| compound | space group | method | relaxation-time-normalized electrical conductivity of the undoped crystal along its most conductive axis at 600 K [×10¹⁸ per Ω m s] | relaxation-time-normalized electrical conductivity of the undoped crystal along its most conductive axis at 900 K [×10¹⁸ per Ω m s] | σ/τ (no doping, second principal direction, T = 600 K) [×10¹⁸ per Ω m s] | σ/τ (no doping, second principal direction, T = 900 K) [×10¹⁸ per Ω m s] | σ3/τ (undoped, 600 K) [×10¹⁸ per Ω m s] | σ3/τ (undoped, 900 K) [×10¹⁸ per Ω m s] |
|---|---|---|---|---|---|---|---|---|
| Ca₃Ge₂As₄ | P2₁/c | HSE | 6.3e-05 | 0.0060 | 3.1e-05 | 0.0031 | 2.8e-05 | 0.0024 |